Computed values

With r²SCAN, we obtain for the (110) surface plane of Fr<sub>2</sub>Pd<sub>3</sub>Te<sub>4</sub> (Fmmm) (8.9-Å-thick slab) a surface energy per unit area of 0.6 J/m2. Calculations on the (001) surface plane of Hf<sub>2</sub>TiNi<sub>2</sub> (Immm) (12.6-Å-thick slab) with PBEsol yield a surface energy per unit area of 2.3 J/m2. With SevenNet-l3i5 (machine-learned potential), we obtain for the (11-20) surface plane of HgZn<sub>4</sub>S<sub>3</sub>Te<sub>2</sub> (R3m) (8.1-Å-thick slab) a surface energy per unit area of 0.1 J/m2. Calculations on the (11-20) surface plane of RhPd (P3m1) (8.1-Å-thick slab) with r²SCAN yield a surface energy per unit area of 2.1 J/m2. With EAM (force field), we obtain for the (110) surface plane of Pt<sub>5</sub>Cu (P4/mmm) (3.9-Å-thick slab) a surface energy per unit area of 2.4 J/m2. With HSE06, we obtain for the (11-20) surface plane of Sc<sub>2</sub>C (P-3m1) (11.5-Å-thick slab) (remark: doubtful: it includes the strain energy of another functional's geometry) a surface energy per unit area of 1.7 J/m2. Calculations on the (11-20) surface of BaNiGe2 (R-3m) (6.1 Å film) with r²SCAN yield a surface energy per unit area of 0.7 J/m2. Calculations on the (001) surface plane of V<sub>11</sub>Pt (Immm) (12.4-Å-thick slab) with PBEsol yield a surface energy per unit area of 3.1 J/m2. With r²SCAN, we obtain for the (010) surface of AuAlS2 (P2/c) (7.1 Å film) a surface energy per unit area of 0.2 J/m2. With r2SCAN+rVV10, we obtain for the (001) surface plane of BaNiGe (Cmce) (7.7-Å-thick slab) a surface energy per unit area of 1.2 J/m2. Calculations on the (010) surface of MgZnSe2 (Pmc21) (14.2 Å film) with PBEsol yield a surface energy per unit area of 0.4 J/m2. With HSE06, we obtain for the (100) surface plane of FeCo<sub>4</sub>Ni<sub>8</sub> (C2/m) (11.6-Å-thick slab) (remark: doubtful: it includes the strain energy of another functional's geometry) a surface energy per unit area of 2.0 J/m2. Calculations on the (10-10) surface plane of Y<sub>3</sub>NiIn<sub>3</sub>Sn<sub>2</sub> (P-62m) (19.5-Å-thick slab) with vdW-DF2 (remark: doubtful: it includes the strain energy of another functional's geometry) yield a surface energy per unit area of 0.5 J/m2. Calculations on the (110) surface plane of NiSn<sub>6</sub>Bi (C2/m) (10.3-Å-thick slab) with HISS (remark: doubtful: it includes the strain energy of another functional's geometry) yield a surface energy per unit area of 0.5 J/m2. Calculations on the (100) surface plane of WCr<sub>5</sub> (C2/m) (8.6-Å-thick slab) with optPBE-vdW (remark: doubtful: it includes the strain energy of another functional's geometry) yield a surface energy per unit area of 3.4 J/m2. With PBEsol, we obtain for the (110) surface plane of BaGeAs<sub>2</sub> (I-42d) (10.5-Å-thick slab) a surface energy per unit area of 0.5 J/m2. With PBEsol, we obtain for the (010) surface plane of Zr<sub>2</sub>VN<sub>3</sub> (Immm) (4.5-Å-thick slab) a surface energy per unit area of 1.4 J/m2. Calculations on the (11-20) surface of SrPb2Te3 (P-3m1) (9.2 Å film) with SevenNet-l3i5 (machine-learned potential) yield a surface energy per unit area of 0.3 J/m2. With PBEsol+D3(BJ), we obtain for the (100) surface plane of alpha-cristobalite GeO<sub>2</sub> (P4<sub>1</sub>2<sub>1</sub>2) (7.5-Å-thick slab) (remark: doubtful: it includes the strain energy of another functional's geometry) a surface energy per unit area of 0.3 J/m2. Calculations on the (001) surface plane of SrPtGe (P2<sub>1</sub>3) (6.6-Å-thick slab) with PBEsol yield a surface energy per unit area of 1.1 J/m2. Calculations on the (001) surface plane of AuCuSeS<sub>3</sub> (P2<sub>1</sub>/m) (7.6-Å-thick slab) with HSE06 yield a surface energy per unit area of 0.1 J/m2. With SevenNet-0 (machine-learned potential), we obtain for the (11-20) surface plane of NiAs-type CoSb (7.6-Å-thick slab) a surface energy per unit area of 1.2 J/m2. With r²SCAN, we obtain for the (100) surface plane of Cs<sub>2</sub>CdGeTe<sub>4</sub> (I-42m) (4.5-Å-thick slab) a surface energy per unit area of 0.2 J/m2. With HSE03, we obtain for the (100) surface plane of Cs<sub>2</sub>SrPb<sub>2</sub>Se<sub>4</sub> (C2/m) (8.3-Å-thick slab) (remark: doubtful: it includes the strain energy of another functional's geometry) a surface energy per unit area of 0.1 J/m2. Calculations on the (110) surface plane of MgMnF<sub>4</sub> (C2/c) (9.2-Å-thick slab) with WC (remark: doubtful: it includes the strain energy of another functional's geometry) yield a surface energy per unit area of 0.7 J/m2. With r2SCAN+D4, we obtain for the (10-10) surface plane of Sr<sub>2</sub>CdO<sub>3</sub> (P-3m1) (12.3-Å-thick slab) a surface energy per unit area of 1.5 J/m2. With r²SCAN, we obtain for the (010) surface plane of MgZn<sub>3</sub>SeTe<sub>3</sub> (Cm) (8.5-Å-thick slab) a surface energy per unit area of 0.3 J/m2. Calculations on the (110) surface plane of NaCl-type ScSe (9.5-Å-thick slab) with PET-MAD-S 1.6 (machine-learned potential) yield a surface energy per unit area of 0.9 J/m2. Calculations on the (010) surface of MnB4 (Pnnm) (8.0 Å film) with HSE06 (remark: doubtful: it includes the strain energy of another functional's geometry) yield a surface energy per unit area of 4.1 J/m2. With LDA (VWN), we obtain for the (0001) surface plane of CoPt<sub>2</sub>Al<sub>4</sub> (R-3m) (6.8-Å-thick slab) (remark: doubtful: it includes the strain energy of another functional's geometry) a surface energy per unit area of 1.6 J/m2. Calculations on the (11-20) surface plane of ScMoC<sub>2</sub> (P6<sub>3</sub>/mmc) (6.2-Å-thick slab) with PET-MAD-S 1.6 (machine-learned potential) yield a surface energy per unit area of 3.0 J/m2. Calculations on the (10-11) surface plane of MgNi<sub>6</sub>Ge<sub>6</sub> (P6/mmm) (7.6-Å-thick slab) with r2SCAN+rVV10 yield a surface energy per unit area of 1.4 J/m2.